Computed values

At the TPSSh level, Au1 K5 P2 [R-3m, no. 166] shows a calculated minimum vertical band gap of 1.878 eV.
According to r2SCAN meta-GGA, Mg2 S1 Se2 Te3 Zn4 [Pm, no. 6] has a mean atomic volume of 26.3 Å3/atom.
According to PET-MAD-S 1.6 (machine-learned potential), ordered Hf0.5Ti0.5Si [Amm2, no. 38] has a mean atomic volume of 15.9 Å3/atom.
At the r2SCAN meta-GGA level, Al1 B1 Ti3 [Pm-3m, no. 221] shows a theoretical density of 3.906 g/cm^3, a mean nearest-neighbour distance of 2.305 Å, a unit-cell parameter a of 4.257 Å and a mean Al-site bond distance (CN = 12) of 3.010 Å.
At the r2SCAN meta-GGA level, Ag2 I4 Pb1 [C2/m, no. 12] shows a formation energy from the elements of -0.62 eV atom⁻¹.
At the HSE06 hybrid DFT level, YCl (yttrium monochloride) [R-3m, no. 166] shows a calculated band gap Eg of 0.00 eV.
At the DFT-LDA level, S2 Se4 Ta2 W1 [Cm, no. 8] shows a density of states within about 0.2 eV of the Fermi energy of 0.235 states/eV per atom.
According to r2SCAN meta-GGA, Ag2Al [Fm-3m] has a bulk modulus B of 82 GPa.
According to PBEsol+DMFT, Co1 Pd2 Ru1 Si2 [P-4m2, no. 115] has a largest paramagnetic-state d-shell local moment at long times of 0.774 Bohr magnetons, a highest instantaneous on-site magnetic moment of the d electrons of 1.552 Bohr magnetons and a quasiparticle mass enhancement of 1.702.
At the HSE06 hybrid DFT level, C1 Ge4 Si1 Sn2 [Cm, no. 8] (remark: doubtful: it includes the strain energy of another functional's geometry) shows a ΔH_mix relative to Sn2Si5C (Cmm2) and Sn2Ge5C (Cmm2) of -13.89 meV/atom.
According to r2SCAN+SOC, Cu4 Sb1 Sn1 [P4/mmm, no. 123] has a density of states within about 0.2 eV of the Fermi energy of 0.328 states/eV per atom.
At the OFR2 level, PtSiGe [Pmn21] shows a formation energy from the elements of -0.39 eV atom⁻¹.
According to DFT-LDA, BaLaRu2Ge2 [P4mm] has a density of states within about 0.2 eV of the Fermi energy of 0.716 states/eV per atom.
At the HSE06 hybrid DFT level, MgO (magnesium monoxide) [P42/mnm, no. 136] shows a calculated band gap Eg of 5.14 eV. Experiment gives MgO (Fm-3m) a band gap of 7.77 eV.
According to r2SCAN+D4, rock salt zinc monoxide [Fm-3m, no. 225] (-1.5% strain along the [111] axis, no transverse cell relaxation) has a frequency of the lowest Γ-point optical mode (negative values denote imaginary frequencies) of 258.9 cm⁻¹, an average electronic part of the relative permittivity of 4.701, a directionally averaged long-wavelength refractive index of 2.168 and a linear birefringence (e-ray index minus o-ray index) of -0.012. In experiments on unstrained ZnO (wurtzite, P63mc), the electronic permittivity is 3.75 and the refractive index is 2.029 (300 K, one of two principal indices). In experiments on unstrained ZnO (zincite, P63mc), the size of the birefringence is 0.016 (at 589 nm, natural crystal, 99.63% ZnO).
According to r2SCAN meta-GGA, Hg1 Pb1 S2 [Cm, no. 8] has a theoretical density of 6.762 g/cm^3, a mean nearest-neighbour distance of 2.592 Å, a unit-cell parameter a of 12.86 Å, a unit-cell parameter b of 4.223 Å, a cell length c of 8.756 Å and a β (conventional cell) of 102.9 °.
At the HSE06 hybrid DFT level, Al1 Au1 [Pm-3m, no. 221] shows a density of states within about 0.2 eV of the Fermi energy of 0.309 states/eV per atom and an avg. Fermi velocity vF of 11.25 10⁵ m/s.
According to r2SCAN+rVV10, Ba1 Br6 Ge2 [C2/m, no. 12] (keeping the PbGe2Br6 lattice) has a frequency of the lowest Γ-point optical mode (negative values denote imaginary frequencies) of -43.12 cm⁻¹.
At the SevenNet-l3i5 (machine-learned potential) level, ordered In0.6Ga0.4As [R3m, no. 160] (+3% equibiaxial strain in (0001)) shows a mean atomic volume of 28.4 Å3/atom.
According to LAK, ordered AlP0.2Sb0.8 [I-4, no. 82] (+1.2% equibiaxial strain in (001)) has a calculated minimum vertical band gap of 2.101 eV.
According to r2SCAN meta-GGA, GaNbO4 (gallium orthoniobate) [I-4, no. 82] has a calculated minimum vertical band gap of 5.635 eV.
According to r2SCAN meta-GGA, C1 Hf2 S1 [R-3m, no. 166] has a theoretical density of 11.06 g/cm^3, a mean nearest-neighbour distance of 2.386 Å, a unit-cell parameter a of 3.405 Å, a cell length c of 17.99 Å and a mean S-site bond distance (CN = 6) of 2.687 Å.
At the DFT (PBEsol) level, Ir5 Ta1 [C2/m, no. 12] shows a frequency of the lowest Γ-point optical mode (negative values denote imaginary frequencies) of 116.5 cm⁻¹.
At the Stillinger-Weber (force field) level, ordered Hg0.6Zn0.4Te [I-4m2, no. 119] (+2.4% [001] uniaxial strain) shows a strain energy of 2.032 meV/atom and a stress along the uniaxial loading direction (positive for tension) of 0.873 GPa.